{"formula": "hexagonal GaOSc₃", "sg": "P6₃/mmc", "case": "neutral oxygen monovacancy, pure-element reservoirs, 30-atom supercell", "xc": "MACE-MPA-0 (machine-learned potential)", "formation energy [eV]": 6.29}
{"formula": "In4Al4As5Sb3", "sg": "Cm", "case": "neutral Sb vacancy (next to 1 Al and 3 In), 32-atom cell, from the pure elements", "xc": "r2SCAN+D4+SOC", "remark": "doubtful: it includes the strain energy of another functional's geometry", "formation energy [eV]": 2.42}
{"formula": "trigonal C₄Hf₂Nb₃Ti₃", "sg": "P3m1", "case": "neutral hafnium-on-niobium antisite (site 1 of 3), pure-element reservoirs, 48-atom supercell", "xc": "r2SCAN+SOC", "remark": "doubtful: it includes the strain energy of another functional's geometry", "formation energy [eV]": -0.29}
{"formula": "tetragonal Ba₂HfNbO₆", "sg": "I4/mmm", "case": "oxygen-site selenium, substituted fraction x = 1/18", "xc": "vdW-DF-C09", "remark": "doubtful: it includes the strain energy of another functional's geometry", "substitution energy [eV]": 6.03}
{"formula": "AlGa₃Zr₃", "case": "(100) thin film, approximately 10 Å thick, indexed in the ordered unit cell, with In on the outermost Al sites", "xc": "r2SCAN", "density of states within about 0.2 eV of the Fermi level [states/eV per atom]": 0.410}
{"formula": "Hf4Co7Ge6", "sg": "Im-3m", "case": "Ni substituting for Co (6-fold site), 7.14% Ni", "xc": "optB88-vdW", "density of states within about 0.4 eV of the Fermi level [states/eV per atom]": 0.547}
{"formula": "monoclinic Fe₂Ni₅", "sg": "C2/m", "case": "(100) facet, film 5.0 angstroms in thickness", "xc": "r2SCAN", "theoretical band gap [eV]": 0.00}
{"formula": "triclinic Ag₂AlSe₄Te", "sg": "P1", "case": "aluminum-site silicon, substituted fraction x = 1/4", "xc": "LDA", "density of states within about 0.4 eV of the Fermi level [states/eV per atom]": 0.389}